{"compound": "amorphous SiO2 surface bearing 4.1 OH groups per nm²", "system": "reaction O-H* + SiH4 → O-SiH3* + H2, lateral cell area: 1.45 nm²", "method": "HSE06-D3(BJ)//r2SCAN+rVV10", "remark": "r2SCAN+rVV10 missed its lab check on barriers; one patch of a glass that a learned potential made; the slab has a lower form", "activation barrier (from the adsorbed state) [eV]": 1.64, "transition-state energy (relative to the separated reactants) [eV]": 1.23}
{"compound": "reaction SiH2F-SiH3 + HF2⁻ (Si-Si cleavage, aqueous, Si cluster model)", "system": "plus 3 explicit H2O, etchant conc. 1 M, proceeding associatively", "method": "ωB97M-V/C-PCM//B3LYP-D4", "remark": "this method missed its lab check", "Gibbs energy of the reactant complex relative to the separated reactants (25 °C) [kJ/mol]": 24.6, "Gibbs energy of the first intermediate relative to the separated reactants (adduct, 25 °C) [kJ/mol]": 5.5, "Gibbs energy of the second transition state relative to the separated reactants (Si-Si breaks, 25 °C) [kJ/mol]": 65.8, "Gibbs energy of the second intermediate relative to the separated reactants (with the bond broken and a new group on the center, 25 °C) [kJ/mol]": 58.5, "Gibbs energy of the third intermediate relative to the separated reactants (with the bond broken and a new group on the center, 25 °C) [kJ/mol]": 49.7, "Gibbs energy of the product complex relative to the separated reactants (25 °C) [kJ/mol]": -118.4}
{"compound": "O interstitial in amorphous Ga2O3", "system": "site optimized at q = 0 to a peroxide unit, with Ga neighbors 1.92 and 2.08 Å from one O and 1.89 and 2.10 Å from the other", "method": "DFT-r2SCAN", "remark": "a learned potential made the glass; not checked against measurements, and a related check on crystals missed; one site in one model; includes a lasting rearrangement of the glass", "transition level above valence band (0/-2) [eV]": 1.03}
{"compound": "NH2/NH-terminated a-Si3N4 after NH2 → F exchange at 0.9 sites/nm² (rearranged structure)", "system": "lateral cell area of 1.16 nm²", "method": "RPBE//r2SCAN+rVV10", "remark": "one patch of a glass that a learned potential made", "shift of the vacuum level from the unmodified surface (against the potential deep in the slab) [eV]": 0.07}
{"compound": "transition state of the gas-phase ligand exchange Ni(CH2CHCH2)Cp + AlH3 → NiH(CH2CHCH2) + AlH2Cp", "system": "singlet PES, step 1/2", "method": "ωB97X-D3(BJ)", "Ni-C distance (bond that the reaction breaks) [Å]": 2.14, "Ni-C Mayer bond order (bond that the reaction breaks)": 1.48, "Al-H distance (bond that the reaction breaks) [Å]": 1.60, "Al-H Mayer bond order (bond that the reaction breaks)": 0.77, "Ni-H distance (bond that the reaction forms) [Å]": 2.13, "Ni-H Mayer bond order (bond that the reaction forms)": 0.17}
{"compound": "tetragonal (P42/nmc) ZrO2 with Dy on 6.25% of the cation sites and compensating vacancies on 1.56% of the O sites", "system": "stress-free, one quasi-random Zr30Dy2O63 cell", "method": "r2SCAN+rVV10", "effective coordination number of Dy": 7.7, "mean bond length of Dy [Å]": 2.325, "effective coordination number of Zr": 6.8, "mean bond length of Zr [Å]": 2.158, "effective coordination number of O": 3.4, "mean bond length of O [Å]": 2.167}
{"compound": "the Al vacancy on La-terminated C15 Al2La(100)", "system": "ideal cut, lowest-energy termination", "method": "RPBE", "remark": "the same calculation in r2SCAN missed its lab check on pure metals' adatoms; its lowest form is La vacancy plus La on Al's site; uses lower magnetic states in which it wasn't relaxed; this ideal face wouldn't be stable in equilibrium", "migration barrier (along the faster of two perpendicular surface axes) [eV]": 1.13, "activation energy of diffusion, formation plus migration (along the faster of two perpendicular surface axes, stoichiometric crystal at 300 °C) [eV]": 1.31, "migration barrier counted from the lowest metastable state on its path (along the faster of two perpendicular surface axes) [eV]": 0.81, "migration barrier (along the slower of two perpendicular surface axes) [eV]": 1.85, "activation energy of diffusion, formation plus migration (along the slower of two perpendicular surface axes, stoichiometric crystal at 300 °C) [eV]": 2.02, "migration barrier counted from the lowest metastable state on its path (along the slower of two perpendicular surface axes) [eV]": 1.53}
{"compound": "unimolecular decomposition of CHBrI2(g) to CHI2(g) and Br(g)", "method": "r2SCAN-D4//ωB97X-D3(BJ)", "remark": "not checked against measurements", "bond dissociation energy at 0 K [eV]": 2.33}